DFT results

When TiN in Fm-3m (under a constant hydrostatic pressure of 4 GPa, in tension along [111], other stresses relaxed, stress and strain counted from the hydrostatic state) is calculated with r2SCAN (remark: past the first instability in r2SCAN), the distance between the Ti-N neighbours that the load stretches most (at 17.5% tensile strain) is 2.195 Å, the distance between the Ti-N neighbours that the load stretches most (at 20% tensile strain) is 2.212 Å, the distance between the Ti-N neighbours that the load stretches most (at 22.5% tensile strain) is 2.229 Å, the distance between the Ti-N neighbours that the load stretches most (at 25% tensile strain) is 2.247 Å, the distance between the Ti-N neighbours that the load stretches most (at 27.5% tensile strain) is 2.266 Å and the distance between the Ti-N neighbours that the load stretches most (at 30% tensile strain) is 2.286 Å.